Calculated properties

r2SCAN meta-GGA predicts that Sr2MgP2 (Cmc21) has a volume of 26.9 Å³ per atom.
r2SCAN meta-GGA gives intermetallic YCo3Ni2(30-31) (P6/mmm) a surface energy of 2.05 J/m².
r2SCAN meta-GGA gives the (110) face of lead lanthanum iodide PbLa3I3 (I4132) a work function of 2.90 eV.
the study of a defect (r2SCAN, against HSE06's band edges) gives Sc_i in ordered Sc0.25Ga0.75N (Cm) a defect's formation energy in mid-gap, under the growth that favours it of 3.83 eV and an interstitial's formation energy in mid-gap, from its element of 0.78 eV.